Computed values

antifluorite Rb2S in Fm-3m; MS2; electron effective mass: 0.37 electron masses